Computed values

| compound | space group | theory | result |
|---|---|---|---|
| C<sub>12</sub>H<sub>18</sub>Cl<sub>4</sub>N<sub>2</sub>OZn | No. 2 | r2SCAN+rVV10 | V<sub>zz</sub> at the Zn nucleus 1.81 ×10²¹ V/m²; EFG asymmetry parameter η at the Zn site 0.71; magnitude of the Zn quadrupole coupling constant 5.34 MHz; highest zero-field quadrupole resonance frequency of the Zn nuclei 1.48 MHz; V<sub>zz</sub> at the O nucleus -12.7 ×10²¹ V/m²; EFG asymmetry parameter η at the O site 0.89 |
| CaZr4Ru5 | P4/mmm | r2SCAN | V<sub>zz</sub> at the Ca nucleus -1.55 ×10²¹ V/m²; EFG asymmetry parameter η at the Ca site 0.00; magnitude of the Ca quadrupole coupling constant 1.53 MHz; highest zero-field quadrupole resonance frequency of the Ca nuclei 0.328 MHz |